Calculated properties

When HgZn2SeTe2 in Imm2 is calculated with PET-MAD-S 1.6+D3(BJ) (machine-learned potential), the formation energy per atom is -0.48 eV/atom.
We ran RPBE on Sr2HfMnO6 (strontium hafnium manganese oxide) in P4/mmm ((001) plane strained biaxially by +1.2%) (remark: not the ground state) and found that its largest single-site spin moment (m_max) is 2.776 Bohr magnetons.